DFT results

1. Pca2₁ ZrO<sub>2</sub> with La on 9.38% and V on 9.38% of the cation sites, stress-free, single Zr<sub>26</sub>La<sub>3</sub>V<sub>3</sub>O<sub>64</sub> special quasirandom structure, lowest-barrier path found without constraints for polarization reversal in 32 formula units: GGA-PBEsol (remark: not checked against measurements; the polar phase is strongly distorted) switching barrier 19.2 meV per formula unit
2. polar orthorhombic (Pca21) HfO2 with N on 3.12% of the anion sites and compensating vacancies on 1.56% of the O sites, (001) film at -2% biaxial strain, Hf32O61N2 cell, uniform polarization reversal with oxygen crossing the cation planes, through Pbcm: r²SCAN (remark: not checked against measurements) switching barrier 166.8 meV per formula unit, energy of the reversed state relative to the start, with the dopants left in place 22.9 meV per formula unit, spontaneous polarization (half the charge switched along c) 67.3 μC/cm²